DFT results

- hexagonal wurtzite GaN(0001) slab between the N-terminated (111) surfaces of two VN electrodes shorted together, 8 cation planes thick, rock-salt VN strained to fit the film, abrupt single-domain model, at the interface that the polarization points away from: r2SCAN+rVV10 (remark: not checked against measurements; an electrode reconstructed) areal density of contacts from the film's Ga to the electrode's V 14.7 per nm², shortest length of contacts from the film's Ga to the electrode's V 2.86 Å, mean length of contacts from the film's Ga to the electrode's V 3.04 Å